Computed values

r²SCAN gives the (0001) C40 CrSi2 surface (8.4 Å slab) an avg. NN distance rNN of 2.387 angstrom, a slab thickness between the outermost nuclei of 6.406 angstrom and a minimum interatomic distance of 2.333 angstrom. LDA gives the (0001) facet of Cu-Sn compound Cu3Sn (space group P6_3/mmc, hexagonal) (4.2 Å slab) an avg. NN distance rNN of 2.544 angstrom, a slab thickness between the outermost nuclei of 2.487 angstrom and a minimum interatomic distance of 2.482 angstrom. PBE gives the (111) surface of In (space group Im-3m) (7.7 Å film) an avg. NN distance rNN of 3.169 angstrom, a slab thickness between the outermost nuclei of 6.338 angstrom and a minimum interatomic distance of 3.169 angstrom. LDA gives the (001) facet of osbornite (TiN) (6.3 Å slab) an avg. NN distance rNN of 2.028 angstrom, a slab thickness between the outermost nuclei of 4.295 angstrom and a minimum interatomic distance of 1.963 angstrom. PBE predicts that the (010) surface of TiMoAl6 (space group C2/m) (5.7 Å film) has an avg. NN distance rNN of 2.666 angstrom, a slab thickness between the outermost nuclei of 3.931 angstrom and a minimum interatomic distance of 2.586 angstrom. r²SCAN gives the (001) scheelite ZrGeO4 surface (7.9 Å slab) an avg. NN distance rNN of 1.833 angstrom, a slab thickness between the outermost nuclei of 7.070 angstrom and a minimum interatomic distance of 1.777 angstrom. PBE+D3(BJ) gives a sheet of BiSbS3 (space group P21/m) (1 layer) an avg. NN distance rNN of 2.665 angstrom, a separation of the outermost nuclei along the surface normal of 6.579 angstrom, a length of lattice vector a of 3.931 angstrom and a b-axis lattice constant of 6.885 angstrom. r²SCAN gives the (010) NaNO2 surface (space group Imm2, orthorhombic) (5.4 Å slab) an avg. NN distance rNN of 1.518 angstrom, a slab thickness between the outermost nuclei of 4.812 angstrom and a minimum interatomic distance of 1.237 angstrom.